Computed values

1. CrBiF6 [R-3, rhombohedral]: DFT-r2SCAN wavenumber of the lowest-lying optical phonon at the Brillouin zone centre (negative if imaginary) 117.9 cm^-1
2. CaZrIr2Al [I-4m2]: DFT-HSE06 wavenumber of the lowest-lying optical phonon at the Brillouin zone centre (negative if imaginary) 105.6 cm^-1
3. Ga2InP3 [I-4m2, tetragonal], at 4 GPa: DFT-r2SCAN wavenumber of the lowest-lying optical phonon at the Brillouin zone centre (negative if imaginary) 72.90 cm^-1, average lattice thermal conductivity at room temperature 53.82 W/mK, κ_L (⊥ c, 300 K) 60.93 W/mK, mean κ_lat of the monoisotopic crystal at room temperature 56.65 W/mK
4. HgSn2Pb2S5 [Cm, monoclinic], -0.75% biaxial strain in the (010) plane: MACE-MPA-0 (machine-learned potential) wavenumber of the lowest-lying optical phonon at the Brillouin zone centre (negative if imaginary) 22.00 cm^-1